Formula, Case, Functional, Remark, Bond dissociation energy at 0 K [eV]
CF3CF2CHF2 → CHF2CFCF3 + F (gas phase), "parent molecule: 1,1,1,2,2,3,3-heptafluoropropane", PBE0-D3(BJ)//ωB97X-D3(BJ), not checked against measurements, 4.78
GeH3Br → GeH3 + Br (gas phase), -, PBE0-D3(BJ)//ωB97X-D3(BJ), not checked against measurements, 3.50
gas-phase dissociation Nb(NtBu)(OH)3 → Nb(NtBu)(OH)2 + OH, -, PBE0-D3(BJ)//ωB97X-D3(BJ), not checked against measurements, 4.95
the gas-phase dissociation ZrF(OH)3 → ZrF(OH)2 + OH, -, r2SCAN-D4//ωB97X-D3(BJ), not checked against measurements, 5.30
GeOF → GeF + O (gas phase), -, B2GP-PLYP-D3(BJ)//ωB97X-D3(BJ), not checked against measurements, 3.82
BFCl2 → BFCl + Cl (gas phase), -, B2GP-PLYP-D3(BJ)//ωB97X-D3(BJ), not checked against measurements, 5.08
gas-phase dissociation Ru(CO)4(CNMe) → Ru(CO)3(CNMe) + CO, CNMe: methyl isocyanide, B2GP-PLYP-D3(BJ)//ωB97X-D3(BJ), not checked against measurements, 1.42
dissociation of gaseous GaH(AsH3) into GaH and AsH3, -, B2GP-PLYP-D3(BJ)//ωB97X-D3(BJ), not checked against measurements, 0.23
gas-phase dissociation TiCpBr2 → TiCpBr + Br, -, ωB97M-V//ωB97X-D3(BJ), not checked against measurements, 3.58
gas-phase dissociation GaCl2(NMe2) → GaCl(NMe2) + Cl, -, ωB97M-V//ωB97X-D3(BJ), not checked against measurements, 4.36
SnFCl2 → SnFCl + Cl (gas phase), -, CCSD(T)//ωB97X-D3(BJ), not checked against measurements, 1.65
dissociation of gaseous Cr(OH)2 into Cr(OH) and OH, -, ωB97M-V//ωB97X-D3(BJ), not checked against measurements, 4.10
PtO(OH) → Pt(OH) + O (gas phase), -, CCSD(T)//ωB97X-D3(BJ), not checked against measurements; some of this molecule's thresholds have a large triples correction; spin-contaminated, 4.43
gas-phase dissociation MgCl(NHtBu) → Mg(NHtBu) + Cl, -, PBE0-D3(BJ)//ωB97X-D3(BJ), not checked against measurements, 4.75
gas-phase dissociation GaH3(OMe2) → GaH2(OMe2) + H, -, r2SCAN-D4//ωB97X-D3(BJ), not checked against measurements, 3.42
gas-phase dissociation Ta(NtBu)H3 → TaH3 + NtBu, -, CCSD(T)//ωB97X-D3(BJ), not checked against measurements, 6.83